At the r2SCAN level, La6InSb [P4/mmm] shows a CIELAB lightness L* of 84, a CIELAB a* of 1, a CIELAB b* of 8 and a CIE 1976 a,b chroma of 9.

At the r2SCAN level, BaRh3Zn2 [P6/mmm] shows a CIELAB lightness L* of 81, a CIELAB a* of 2, a CIELAB b* of 8 and a CIE 1976 a,b chroma of 8.

According to r2SCAN, Y2Pd2Pt4Si [I4/mmm] has a CIELAB lightness L* of 80, a CIELAB a* of -1, a CIELAB b* of 2 and a CIE 1976 a,b chroma of 2.

At the r2SCAN level, Hf2Pd9Pt [P4/mmm] shows a CIELAB lightness L* of 81, a CIELAB a* of -1, a CIELAB b* of 1 and a CIE 1976 a,b chroma of 2.

At the r2SCAN level, Sr2PtAuP2 [P-6m2] shows a CIELAB lightness L* of 69, a CIELAB a* of -6, a CIELAB b* of 7 and a CIE 1976 a,b chroma of 10.

At the r2SCAN level, Zr6RhGa2 [P-62m] shows a CIELAB lightness L* of 78, a CIELAB a* of 0.00, a CIELAB b* of -1 and a CIE 1976 a,b chroma of 1.

According to r2SCAN, Ba2MgPtAu [P4/nmm] has a CIELAB lightness L* of 73, a CIELAB a* of -4, a CIELAB b* of 3 and a CIE 1976 a,b chroma of 5.

At the r2SCAN level, Zr6CON2 [R3] shows a CIELAB lightness L* of 70, a CIELAB a* of 4, a CIELAB b* of 2 and a CIE 1976 a,b chroma of 5.

According to r2SCAN, Ba2PdAg3In4 [P-4m2] has a CIELAB lightness L* of 86, a CIELAB a* of -3, a CIELAB b* of 14 and a CIE 1976 a,b chroma of 14.

According to r2SCAN, Ag5Au6Sb [Immm] has a CIELAB lightness L* of 87, a CIELAB a* of 0.00, a CIELAB b* of 10 and a CIE 1976 a,b chroma of 10.

According to r2SCAN, Mg2Ir4In2B [I4/mmm] has a CIELAB lightness L* of 76, a CIELAB a* of -2, a CIELAB b* of 10 and a CIE 1976 a,b chroma of 10.

According to r2SCAN, MgPt4Al3 [Pmma] has a CIELAB lightness L* of 81, a CIELAB a* of 1, a CIELAB b* of 5 and a CIE 1976 a,b chroma of 5.

According to r2SCAN, SrRh4As2 [P42/mnm] has a CIELAB lightness L* of 84, a CIELAB a* of -2, a CIELAB b* of 6 and a CIE 1976 a,b chroma of 7.

At the r2SCAN level, YNi2Cu [R-3m] shows a CIELAB lightness L* of 81, a CIELAB a* of 1, a CIELAB b* of 1 and a CIE 1976 a,b chroma of 2.

According to r2SCAN+rVV10, Tl2CuAuSe4 [I-4] has a CIELAB lightness L* of 62, a CIELAB a* of 1, a CIELAB b* of 11 and a CIE 1976 a,b chroma of 11.

At the r2SCAN level, CrRu3 [P63/mmc] shows a CIELAB lightness L* of 86, a CIELAB a* of -1, a CIELAB b* of -1 and a CIE 1976 a,b chroma of 1.

At the r2SCAN level, HfTi2Ta [P4/mmm] shows a CIELAB lightness L* of 72, a CIELAB a* of 7, a CIELAB b* of -1 and a CIE 1976 a,b chroma of 8.

According to r2SCAN, La2Ni4Zn5 [Fmmm] has a CIELAB lightness L* of 77, a CIELAB a* of 1, a CIELAB b* of -2 and a CIE 1976 a,b chroma of 2.

According to r2SCAN, Nb8RhSi2Sb4 [I-42m] has a CIELAB lightness L* of 78, a CIELAB a* of 2, a CIELAB b* of 3 and a CIE 1976 a,b chroma of 4.

At the r2SCAN level, HfAuZn [P-62m] shows a CIELAB lightness L* of 80, a CIELAB a* of -1, a CIELAB b* of 5 and a CIE 1976 a,b chroma of 5.

According to r2SCAN, BaMgPd2Ga2 [P-3m1] has a CIELAB lightness L* of 84, a CIELAB a* of -6, a CIELAB b* of 16 and a CIE 1976 a,b chroma of 17.

According to r2SCAN, Co2NiAl [I-4m2] has a CIELAB lightness L* of 79, a CIELAB a* of -2, a CIELAB b* of 0.00 and a CIE 1976 a,b chroma of 2.

According to r2SCAN, RhPdP [Pnma] has a CIELAB lightness L* of 75, a CIELAB a* of 5, a CIELAB b* of 0.00 and a CIE 1976 a,b chroma of 5.

At the r2SCAN level, Cr3Mn5 [Cmmm] shows a CIELAB lightness L* of 63, a CIELAB a* of 2, a CIELAB b* of -11 and a CIE 1976 a,b chroma of 11.